Sr₂ZnN₂ (110) (I4/mmm) on KLaTe₂ (10-14) (R-3m) by r2SCAN+rVV10 with HSE06 band edges → valence offset (film less substrate) -0.41 eV, conduction offset (film less substrate) -0.75 eV
Cs₂SnCl₆ (110) (Fm-3m) on GdAlO₃ (100) (Pnma) by r2SCAN+rVV10 with HSE06 band edges (remark: 4f levels left out) → valence offset (film less substrate) -1.01 eV, conduction offset (film less substrate) -3.92 eV
SrCaSn (101) (Pnma) on Cu₂MgSiS₄ (110) (Pmn2₁) by r2SCAN+rVV10 with HSE06 band edges → valence offset (film less substrate) 2.34 eV, conduction offset (film less substrate) -0.15 eV
Pna21 ZnGeN2(010) on F-43m AlP(110) by r2SCAN+rVV10 with HSE06 band edges → valence offset (film less substrate) -1.00 eV, conduction offset (film less substrate) 0.00 eV
NiO (100) (Fm-3m) on BeTe (100) (F-43m) by r2SCAN+rVV10 with HSE06 band edges → valence offset (film less substrate) -2.11 eV, conduction offset (film less substrate) 0.13 eV
KPrTe₂ (10-14) (R-3m) on Ga₂AsP (100) (P-4m2) [zincblende (110)] by r2SCAN+rVV10 with HSE06 band edges (remark: 4f levels left out) → valence offset (film less substrate) -0.05 eV, conduction offset (film less substrate) -0.21 eV
F-43m ZnS(100) on Cmc21 SrBi2Ta2O9(100) by r2SCAN+rVV10 with HSE06 band edges → valence offset (film less substrate) 1.39 eV, conduction offset (film less substrate) 1.06 eV
AlInN₂ (010) (Pmc2₁) [wurtzite (10-10)] on Al₂O₃ (01-12) (R-3c) by r2SCAN+rVV10 with HSE06 band edges → valence offset (film less substrate) 2.04 eV, conduction offset (film less substrate) -3.64 eV